Crystal & Symmetry & Case & Method & Remark & N(E) within ~0.2 eV of E$_F$ [states/eV per atom] \\
\hline
Pt$_3$Cd$_3$Sn$_2$ & Pmm2, #25 & +2% (001) biaxial strain & DFT (PBE) & doubtful & 0.355 \\